Simulation summary

According to PBE0@PBE, a Zn₂CdTe₃(112̄0) slab in P3m1, #156 (film 6.5 angstroms in thickness) has an IP of 6.06 eV.
At the DFT-PBE level, antimony-site germanium (GeSb) in C1b PtMnSb (substituted fraction x = 1/8) shows a unit cell dimension a of 6.191 Å, a mean dopant–neighbour distance over the 4 closest atoms of 2.608 Å and a per-atom volume change ΔV/V_0 of -1.763 %.
At the HSEsol level, a BiAgS(0 1 0) slab in Pnma, #62 (film 6.6 angstroms in thickness) shows a theoretical VBM–CBM gap of 1.07 eV.
At the PET-MAD-S 1.6+D3(BJ) (machine-learned potential) level, Ga4AlP5 in R3m shows an elastic stiffness coefficient c44 of 43.42 GPa, a polycrystalline Poisson's ratio ν (Hill average) of 0.247, an empirically estimated Vickers hardness of 7.498 GPa, a polycrystalline longitudinal sound velocity of 6.217 km s⁻¹, a transverse elastic wave velocity in the polycrystal of 3.602 km s⁻¹ and a Debye temperature derived from elastic moduli of 438.5 K.
At the DFT-PBEsol level, a TiSiC₂(112̄0) slab in P3m1, #156 (film 8.1 angstroms in thickness) shows a theoretical direct gap E_g,dir of 1.053 eV.
At the PET-OMat-S+D3(BJ) (machine-learned potential) level, a LiAuTe₄(0 1 0) slab in P2/c, #13 (film 8.8 angstroms in thickness) shows a surface formation energy of 0.48 J/m².
At the DFT-PBE level, a neutral S-on-W antisite in a sheet of WS2 (36-atom cell) shows an EA of 4.62 eV.
According to DFT-PBE, a CuNiCo(112̄0) slab in P3m1, #156 (film 6.3 angstroms in thickness) has a total magnetic moment per atom of 0.81 μ_B/atom.